Computed values

Ru3Pt in Imm2, +1.5% biaxial strain in the (001) plane by PET-OMAD-S (machine-learned potential) -> strain energy per atom 11.21 meV/atom, average in-plane stress (σxx + σyy)/2 (tensile > 0) 8.562 GPa
ordered GaP0.25As0.75 in Pm, no. 6, 1.5 GPa by PBEsol -> volume 21.5 Å³ per atom
face-centered cubic Cu by CHGNet 0.3.0 (machine-learned potential) -> shear modulus (VRH average) 31.10 GPa, polycrystalline Young's modulus (Hill) 87.97 GPa, elastic modulus C11 188.8 GPa, elastic modulus C12 161.9 GPa, elastic modulus C44 53.94 GPa, Poisson's ratio from the Hill-averaged bulk and shear moduli 0.414 [experiment: shear modulus 45 GPa (fcc), Young's modulus 124 GPa (fcc), C11 168 GPa (single crystal, 300 K), C12 123 GPa (fcc, single crystal, 298 K), C44 75 GPa (single crystal, 300 K), Poisson's ratio 0.33 (polycrystal, cast)]
Ta2Si4C5 in R-3m, at 4.5 GPa by r2SCAN -> electronic density of states near the Fermi level (within about 0.4 eV) 0.164 states/eV per atom
PdCr3N in Pm-3m, no. 221 by PBE (remark: doubtful) -> volume 11.3 Å³ per atom
GaCuRe2 in P4/mmm, no. 123 by PET-OMat-S (machine-learned potential) -> elastic modulus C44 152.2 GPa, Poisson's ratio from the Hill-averaged bulk and shear moduli 0.374
Zn2HgSeTe2 in I-4m2 by PBEsol -> lowest ω_opt(Γ) (< 0 if imaginary) 28.51 cm-1
ZrSi5N8 in Pm, no. 6 by AM05 -> direction-averaged hole mass mh (harmonic mean) 1.131 m₀
NiPdPtFe in P2/m, no. 10, +4.5% strain along [100], no Poisson relaxation by PBE -> magnetization M 1.16 Bohr magnetons per atom
Sn2CSi5 in Cmm2, no. 35, 4 GPa by PBE0 (remark: doubtful: the k-points may have missed a band edge, or a crossing of bands) -> calculated direct band gap 0.434 eV
ordered Hf0.5Zr0.5Se2 in Pc, no. 7 by HSE06@PBE -> calculated energy gap 1.61 eV
WSeTe in P63mc by optB88-vdW -> calculated direct band gap 1.152 eV